Calculated properties

β-Ag₂Se by r2SCAN+rVV10 → bulk modulus 73 GPa
tetragonal K-Au-Zn compound KAu₂Zn₂ in I4/mmm, (105) surface by r2SCAN+rVV10 → work function 3.3 eV
monoclinic Ca₈HfTi₁₅O₄₀ (calcium hafnium titanium oxide) in Cm by r2SCANh → calculated band gap with spin-orbit coupling 4.35 eV, density 3.76 g/cm³, energy above competing phases 41 meV/atom
orthorhombic Ag₃Sb (silver antimonide) in Pmmn by r²SCAN → bulk modulus 84 GPa
Cd31MoSe32 in Pm-3m by r²SCAN (remark: the magnetic order is undecided) → largest atomic moment 2.20 μB, magnetisation 0.02 T, size of the spin polarisation at Fermi level 0.00 %, lead of parallel spins over the best other order -1 meV per magnetic atom
orthorhombic perovskite ZrSrO₃ in Pnma, ISPIN = 1 by r2SCAN+rVV10 → formation energy -3.7 eV per atom; vs expt.: ZrSrO3 (Pnma): formation enthalpy = -1767.3 kJ/mol (298 K)
Nb4GaC2 in Cmcm, (001) surface by r²SCAN → surface energy 2.4 J/m²
Ti3V2Ge3 in P63/mcm by r²SCAN → mean energy of a set of vacancies 2.37 eV